Relaxed structures from a DFT study of the etch step (*N)2(*NH)Si(SH) + HF(g) → (*N)2(*NH)SiF + H2S(g) (HF replacing SH) on β-Si3N4(0001) with 6.0 NH2 and 6.0 NH per nm²

They can include metastable forms, forms that only their symmetry keeps from distorting, and reference structures, such as a clean host or a free molecule. Many lattices were held, and may come from another functional. Learned potentials proposed many of the starting structures, and made any amorphous part.

A slab (1 F, 45 H, 68 N, 1 S and 45 Si atoms), relaxed in r2SCAN+rVV10 with the first 60 atoms held:
160
Lattice="13.1581 0 0 -6.5791 11.3953 0 0 0 25" pbc="T T F"
H 10.907 0.976 6
H 6.859 1.361 6
H 1.971 1.461 6
H 4.328 4.775 6
H 0.28 5.159 6
H 8.55 5.26 6
H -2.251 8.573 6
H 6.859 8.958 6
H 1.971 9.058 6
H 4.546 1.866 6.36
H -0.657 2.727 6.36
H 9.269 3.005 6.359
H -2.033 5.664 6.36
H 5.922 6.525 6.36
H 2.689 6.803 6.359
H 4.546 9.463 6.36
H -0.657 10.323 6.36
H -3.89 10.602 6.359
N 8.772 0 7.197
Si 10.487 0.212 7.197
Si 7.731 1.379 7.197
Si 1.52 2.207 7.197
N -0.203 2.392 7.197
N 4.609 2.426 7.197
N 8.752 2.779 7.197
N 2.193 3.798 7.197
Si 3.908 4.011 7.197
Si 1.152 5.177 7.197
Si 8.099 6.006 7.197
N -1.97 6.225 7.197
N 6.376 6.191 7.197
N 2.173 6.577 7.197
N -4.386 7.597 7.197
Si -2.672 7.809 7.197
Si 7.731 8.975 7.197
Si 1.52 9.804 7.197
N -0.203 9.989 7.197
N 4.609 10.023 7.197
N -4.406 10.375 7.197
N 4.386 0 8.649
N 10.985 1.02 8.649
N 1.97 1.372 8.649
N 6.783 1.406 8.649
Si 5.059 1.591 8.649
Si -1.152 2.42 8.649
Si 9.251 3.586 8.649
N -2.193 3.799 8.649
N 4.406 4.818 8.649
N 0.203 5.205 8.649
N 8.549 5.171 8.649
Si -1.52 5.389 8.649
Si 5.427 6.218 8.649
Si 2.672 7.384 8.649
N 4.386 7.597 8.649
N -2.173 8.617 8.649
N 1.97 8.969 8.649
N 6.782 9.003 8.649
Si 5.059 9.188 8.649
Si -1.152 10.017 8.649
Si -3.908 11.183 8.649
Si 10.493 0.198 10.099
Si 7.738 1.387 10.102
Si 1.506 2.207 10.103
N -0.219 2.389 10.095
N 4.614 2.411 10.094
N 8.762 2.788 10.095
N 2.191 3.796 10.129
Si 3.913 3.998 10.1
Si 1.16 5.189 10.101
Si 8.087 6.009 10.103
N -1.961 6.214 10.092
N 6.361 6.189 10.094
N 2.182 6.59 10.094
N -4.385 7.6 10.128
Si -2.664 7.799 10.102
Si 7.738 8.987 10.101
Si 1.504 9.803 10.102
N -0.22 9.989 10.095
N 4.619 10.01 10.095
N -4.404 10.394 10.094
N 2.196 11.393 10.13
Si -1.171 2.418 11.548
N 4.381 0 11.645
N 10.995 1.002 11.56
N 1.94 1.372 11.571
N 6.794 1.402 11.552
Si 5.078 1.582 11.551
Si 9.245 3.608 11.551
N -2.193 3.806 11.637
N 4.408 4.798 11.552
N 0.217 5.22 11.553
N 8.537 5.182 11.554
Si -1.502 5.393 11.553
Si 5.418 6.199 11.555
Si 2.666 7.399 11.556
N 4.386 7.589 11.644
N -2.167 8.599 11.555
N 1.95 8.972 11.557
N 6.793 9.012 11.554
Si 5.076 9.173 11.552
Si -1.165 10.006 11.558
Si -3.915 11.193 11.559
N -0.18 2.439 12.945
N 4.564 2.453 12.928
N 8.744 2.725 12.913
N 6.421 6.199 12.936
N -2.005 6.255 12.938
N 2.172 6.531 12.942
N -0.163 10.02 12.941
N 4.547 10.029 12.934
N -4.405 10.307 12.931
Si 10.461 0.204 12.996
Si 7.718 1.369 13.024
Si 1.515 2.235 13.012
Si 3.901 4.025 13.017
Si 1.142 5.173 13.02
Si 8.115 5.996 13.03
Si -2.681 7.822 13.02
Si 7.725 8.944 13.015
Si 1.528 9.804 13.02
N 8.768 0 13.17
N 2.193 3.806 13.155
N 8.775 7.587 13.174
H -0.479 3.171 13.596
H -2.421 5.618 13.619
H 2.928 6.482 13.626
H 6.074 6.859 13.633
H 4.099 9.391 13.596
H -3.652 10.267 13.62
H -0.498 10.695 13.631
H 4.264 1.824 13.67
H 9.278 2.923 13.752
H 11.966 1.371 14.35
N 6.739 1.31 14.443
N 4.326 4.914 14.432
N 0.146 5.065 14.419
N 8.683 5.205 14.446
N -2.251 8.728 14.423
N 6.721 8.873 14.417
N 2.1 8.986 14.43
N 11.033 0.975 14.488
H 6.024 9.593 14.539
H 6.101 2.086 14.562
H 5.306 5.103 14.591
H -0.523 5.797 14.607
H 1.791 8.032 14.569
H -1.276 8.944 14.575
H 1.551 0.165 14.682
H 8.402 4.283 14.745
S 2.022 1.399 14.934
H 11.121 0.25 15.199
H 10.153 1.879 15.195
H 8.837 5.804 15.245
H 7.321 1.229 15.272
H 3.87 4.593 15.277
H 0.597 4.73 15.26
H -2.708 8.443 15.28
H 7.192 8.651 15.283
H 2.009 9.527 15.281
F 9.475 2.469 15.708
